| Formula | System | Method | Bond order (Wiberg) between Rh and the ligand sulfuryl O | Minimum Rh–water Wiberg bond order | Greatest Rh–Ow Wiberg index among the water ligands |
|---|---|---|---|---|---|
| [Rh(SO4)(H2O)5]⁺(aq) | octahedral, singlet, ligand bound by 1 sulfuryl O; ligand, in any protonation state: sulfate | ωB97M-V/SMD//B3LYP-D4 with no outer waters | 0.46 | 0.31 | 0.39 |